DFT results

the reaction CH3CH* → CH2CH* + H* on Sc/Si-terminated ScSi(010) (axes c < a < b) | rev-vdW-DF2 (remark: this method missed its lab check) | activation barrier relative to the adsorbed reactant: 0.48 eV
PF$_{3}$* → PF$_{2}$* + F* on Al/Ni-terminated NiAl(110) | rev-vdW-DF2 (remark: this method missed its lab check) | activation barrier relative to the adsorbed reactant: 0.68 eV | apparent activation energy relative to the gas-phase reactant: -0.36 eV
formation of cyclo[CCCH(O)CHCH]* and H* from cyclo[CCHCH(O)CHCH]* on the Mo(321) facet | RPBE//rev-vdW-DF2 | activation barrier relative to the adsorbed reactant: 0.21 eV
AlH$_{2}$(CH$_{2}$CHCH$_{2}$)* → AlH(CH$_{2}$CHCH$_{2}$)* + H* on Al/Rh-terminated RhAl(110) | optB88-vdW//rev-vdW-DF2 (remark: the same calculation in rev-vdW-DF2 missed its lab check) | activation barrier relative to the adsorbed reactant: 0.02 eV | apparent activation energy relative to the gas-phase reactant: -3.06 eV
*BH$_{2}$F → *BHF + *H over W(110) | optB88-vdW//rev-vdW-DF2 (remark: the same calculation in rev-vdW-DF2 missed its lab check) | activation barrier relative to the adsorbed reactant: 0.09 eV | apparent activation energy relative to the gas-phase reactant: -1.97 eV
the reaction CCHCHCCCH2CH2CO* → CCH2CH2CO* + CCHCHC* on Ru(0001) | r2SCAN+rVV10//rev-vdW-DF2 (remark: the same calculation in rev-vdW-DF2 missed its lab check) | activation barrier relative to the adsorbed reactant: 0.56 eV
ALD surface step Al(CH$_{3}$CH(CH$_{2}$)CH$_{3}$)I2* → AlI$_{2}$* + CH$_{3}$CH(CH$_{2}$)CH$_{3}$* on the Al/Sc-terminated Al$_{3}$Sc(111) slab | RPBE//rev-vdW-DF2 | activation barrier relative to the adsorbed reactant: 1.18 eV | apparent activation energy relative to the gas-phase reactant: 0.22 eV
Mo(HBr)N* → MoN* + HBr* on the Mo/N-terminated β-Mo$_{2}$N(001) surface | r2SCAN+rVV10//rev-vdW-DF2 (remark: the same calculation in rev-vdW-DF2 missed its lab check; the top lies below the separated reactants or products) | activation barrier relative to the adsorbed reactant: 0.27 eV
the reaction CH2OH* → HCHO* + H* on Ni(111) | RPBE//rev-vdW-DF2 | activation barrier relative to the adsorbed reactant: 0.75 eV
Rh(CH$_{3}$)(CO)$_{2}$(a) → Rh(CO)$_{2}$(a) + CH$_{3}$(a) on the rhodium (211) surface | RPBE//rev-vdW-DF2 | activation barrier relative to the adsorbed reactant: 0.03 eV
reaction IrCp(CO)2* → Ir(CO)2* + (Cp)* on Ir(111) | RPBE//rev-vdW-DF2 | activation barrier relative to the adsorbed reactant: 0.43 eV | apparent activation energy relative to the gas-phase reactant: -0.93 eV
reaction SiN(C(CH3)(NCH3))(CH3)* → Me-amd* + Si* on Ni-terminated δ-Ni2Si(100) (axes b < a < c), Me-amd: N,N'-dimethylacetamidinate | r2SCAN+rVV10//rev-vdW-DF2 (remark: the same calculation in rev-vdW-DF2 missed its lab check; the surface itself rearranges) | activation barrier relative to the adsorbed reactant: 0.61 eV